Compound & Symmetry & System & Method & Remark & Result \\
\hline
(010) monoclinic magnesium cadmium mercury telluride Mg$_2$CdHgTe$_4$ surface & Cm & 9.3 Å film & GGA-PBE & - & electron affinity (EA) 3.92 eV \\
monoclinic intermetallic Mn$_2$Fe$_3$ & C2/m & - & GGA-PBEsol & - & average DOS within approximately ±0.2 eV of the Fermi level 1.259 states/eV per atom; near-E$_F$ spin polarization 50.26 %; max. atomic spin moment m$_s$ 2.065 μB \\
tetragonal titanium disulfide & I4$_1$/amd & Ti-site vanadium, 1 in 8 & PET-OMat-S (machine-learned potential) & - & energy of substitution 1.55 eV \\
(010) orthorhombic Ge1 Mo1 Si3 W1 surface & Amm2 & 9.1 Å film & GGA-PBE & - & WF 4.38 eV \\
open-framework silicon (Si24) & - & neutral Si self-interstitial, 36-atom cell, from the pure elements & optB86b-vdW & doubtful: it includes the strain energy of another functional's geometry & formation energy 2.23 eV \\
monoclinic zirconium tin sulfide ZrSnS$_4$ & P2/m & freestanding sheet, 2 layers & GGA-PBEsol & - & ionization energy 6.56 eV \\
(11-20) wurtzite cadmium selenide surface & P6$_3$mc & 6.5 Å film & BLYP+D3(BJ) & - & surface formation energy 0.56 J m-2 \\
hexagonal zirconium niobium boride ZrNb$_3$B$_8$ & P6/mmm & neutral vacancy on the B sublattice (site 1 of 2), 24-atom cell & revPBE+SOC & - & average DOS within approximately ±0.4 eV of the Fermi level 0.244 states/eV per atom \\
cubic intermetallic AlCo$_3$ & Pm-3m & - & GGA-PBE & - & formation energy -0.17 eV per atom \\
(101) tetragonal cobalt nickel silicide CoNiSi$_4$ surface & P4/mmm & 12.3 Å film & PW91 & doubtful: it includes the strain energy of another functional's geometry & surface formation energy 1.27 J m-2 \\
B2 CoTi & Pm-3m & (110) surface, 10.5 Å film & GGA-PBE & - & WF 4.08 eV \\
tetragonal hafnium titanium oxide Hf$_3$TiO$_8$ & I-42m & neutral vacancy on the O sublattice (4-fold site), 24-atom cell & GGA-PBEsol & - & maximum displacement of a host atom from its unrelaxed position 0.214 Å \\
InGa5N6 & Pm & - & HSE06+D3(BJ) & - & calculated largest gap near E$_F$ 2.057 eV; calculated E$_{gap}$ (HOMO-LUMO) 2.057 eV \\
BiSbI6 & R3 & - & PBE+D3(BJ) & - & mass per unit volume 5.495 g/cm3; nearest-neighbor distance averaged over all atoms 3.041 Å; cell length a 7.458 Å; c-axis lattice parameter 20.56 Å; average distance between Bi and its 6 nearest neighbours 3.093 Å; average distance between Sb and its 6 nearest neighbours 3.036 Å \\
PtPd & C2/m & (100) surface, 9.1 Å film & GGA-PBEsol & - & calculated bandgap energy 0.00 eV \\
sodium yttrium fluoride & - & (11-20)-oriented film, about 8 Å thick ({110} on the underlying cubic axes), with Tl for the outermost Y & HSEsol & - & electron affinity (EA) 3.79 eV \\
(11-20) trigonal I1 Mg1 P1 Zn1 surface & P3m1 & 4.3 Å film & optB88-vdW & - & ionization energy 5.59 eV \\
monoclinic hafnium zirconium sulfide Hf$_3$Zr$_2$S$_{10}$ & C2/m & freestanding sheet, 1 layer & PBE+D3(BJ) & - & ionization energy 6.35 eV \\
(11-20) rhombohedral Br1 Cl1 Na2 surface & R-3m & 15.9 Å film & HSE06@PBE & - & calculated bandgap energy 5.28 eV \\
Sr3ZrHfTiO9 & Amm2 & - & MACE-MPA-0 (machine-learned potential) & doubtful: the cell and its end members may not have kept one structure & ΔH$_{mix}$ relative to Sr$_3$ZrTi$_2$O$_9$ (Cmmm) and Sr$_3$ZrHf$_2$O$_9$ (Cmmm) -2.023 meV/atom \\
(0001) corundum vanadium(III) oxide surface & - & 4.7 Å film & optB88-vdW & - & average DOS within approximately ±0.2 eV of the Fermi level 0.655 states/eV per atom; near-E$_F$ spin polarization 87.59 %; max. atomic spin moment m$_s$ 2.126 μB \\
monoclinic In3 S1 Se2 & Cm & freestanding sheet, 1 layer & PBE+D3(BJ) & - & effective mass of electrons 0.21 mₑ \\
(110) α-molybdenum disilicide surface & I4/mmm & 4.6 Å film & LDA & - & average DOS within approximately ±0.2 eV of the Fermi level 0.741 states/eV per atom \\
I4MnPb & R-3m, No. 166 & Br atom occupying an I lattice site (Br_I) (next to 3 Mn), 1 of 16 replaced & HSEsol & - & calculated largest gap near E$_F$ 2.845 eV; calculated E$_{gap}$ (HOMO-LUMO) 2.845 eV; total spin moment per cell 20 μB; max. atomic spin moment m$_s$ 4.631 μB \\